Computed values

When NiTeSe (space group Pmn2_1, orthorhombic) is calculated with r2SCAN, the ΔH_f is -0.21 eV atom⁻¹.